First-principles data

Q: What does r²SCAN+rVV10 give for C$_{16}$H$_{10}$N$_{4}$ (P$\bar{1}$)?
A: The conduction-band effective mass is 1.60 m0.

Q: What does r2SCAN meta-GGA give for Sm4Si2O7Se3 (I41/amd)?
A: The conduction-band effective mass is 2.00 m0.

Q: What does r2SCAN meta-GGA give for Na$_{2}$O$_{21}$P$_{6}$Ta$_{2}$ (P6$_{3}$/m)?
A: The conduction-band effective mass is 2.10 m0.

Task: estimate the r2SCAN meta-GGA result for OPoSrZn (P6$_{3}$mc).
Answer: conduction-band effective mass 0.14 m0

Task: estimate the r²SCAN+rVV10 result for YScS2Br2 (Pmm2).
Answer: conduction-band effective mass 1.70 m0

Q: What does r²SCAN+U give for Ca$_{2}$CoO$_{6}$Sb (P2$_{1}$/m)?
A: The conduction-band effective mass is 14.00 m0.

Task: estimate the r2SCAN meta-GGA result for CeGdCu₂O₂Se₂ (P4mm, #99).
Answer: conduction-band effective mass 1.30 m0

Q: What does r²SCAN+rVV10 give for AuBrCl$_{2}$K (C2/m)?
A: The conduction-band effective mass is 0.60 m0.

Task: estimate the r2SCAN meta-GGA result for Be$_{2}$CdSe$_{3}$ (Fdd2).
Answer: conduction-band effective mass 0.24 m0

Q: What does r²SCAN+U give for Br$_{3}$CeRb (Pnma)?
A: The conduction-band effective mass is 10.00 m0.

Task: estimate the r²SCAN+rVV10 result for ordered W$_{0.25}$Mo$_{0.75}$Te$_{1.5}$Se$_{0.5}$ (P$\bar{6}$m2).
Answer: conduction-band effective mass 0.46 m0

Task: estimate the r2SCAN meta-GGA result for MnNa$_{2}$PuS$_{4}$ (P2/m).
Answer: conduction-band effective mass 32.00 m0

Task: estimate the r²SCAN+U+rVV10 result for BrCl$_{6}$K$_{2}$Mo (P1).
Answer: conduction-band effective mass 7.60 m0

Task: estimate the r2SCAN meta-GGA result for O$_{6}$SrTeV (P$\bar{3}$1c).
Answer: conduction-band effective mass 20.00 m0

Q: What does r2SCAN meta-GGA give for As$_{2}$O$_{8}$TaTl (P$\bar{3}$m1)?
A: The conduction-band effective mass is 0.87 m0.

Q: What does r²SCAN+rVV10 give for BaTa2Se6 (P-31m)?
A: The conduction-band effective mass is 1.70 m0.

Task: estimate the r2SCAN meta-GGA result for AuCsH$_{3}$Rb (P6$_{3}$/mmc).
Answer: conduction-band effective mass 0.78 m0

Task: estimate the r²SCAN+rVV10 result for AtLi (P6$_{3}$mc).
Answer: conduction-band effective mass 0.27 m0

Q: What does r²SCAN+rVV10 give for C$_{2}$H$_{10}$Br$_{2}$N$_{4}$OS$_{2}$ (P2/c)?
A: The conduction-band effective mass is 3.10 m0.

Task: estimate the r2SCAN meta-GGA result for BaF$_{6}$Ti (R$\bar{3}$m).
Answer: conduction-band effective mass 11.00 m0

Q: What does r²SCAN+rVV10 give for Au$_{3}$Nd$_{3}$Sb$_{4}$ (I$\bar{4}$3d)?
A: The conduction-band effective mass is 0.28 m0.

Q: What does r²SCAN+rVV10 give for MnTiS4 (P2/m)?
A: The conduction-band effective mass is 0.92 m0.

Q: What does r2SCAN meta-GGA give for Cu$_{2}$O$_{3}$ (R$\bar{3}$c)?
A: The conduction-band effective mass is 1.80 m0.

Q: What does r²SCAN+rVV10 give for C4H4O2N2 (P-1)?
A: The conduction-band effective mass is 3.80 m0.

Task: estimate the r2SCAN meta-GGA result for Li3AlMo2O6(AsO4)2 (P-1).
Answer: conduction-band effective mass 4.80 m0

Task: estimate the r2SCAN meta-GGA result for AgF$_{8}$SrZn$_{2}$ (I$\bar{4}$).
Answer: conduction-band effective mass 7.60 m0

Q: What does r²SCAN+U give for F$_{6}$NiPb (R$\bar{3}$)?
A: The conduction-band effective mass is 0.77 m0.

Q: What does r²SCAN+rVV10 give for C$_{18}$H$_{28}$N$_{2}$O$_{2}$ (P$\bar{1}$)?
A: The conduction-band effective mass is 2.80 m0.

Q: What does r²SCAN+rVV10 give for Ho(C$_{2}$O$_{4}$)F·4H$_{2}$O (C2/c)?
A: The conduction-band effective mass is 26.00 m0.

Q: What does r2SCAN meta-GGA give for Bi$_{2}$CdHfO$_{6}$ (R3)?
A: The conduction-band effective mass is 0.84 m0.

Task: estimate the r²SCAN+rVV10 result for Cs4CuP2Cl12 (C2/m).
Answer: conduction-band effective mass 7.00 m0

Task: estimate the r2SCAN meta-GGA result for Pd$_{4}$Rb$_{2}$S$_{17}$U$_{6}$ (P4/mnc).
Answer: conduction-band effective mass 3.50 m0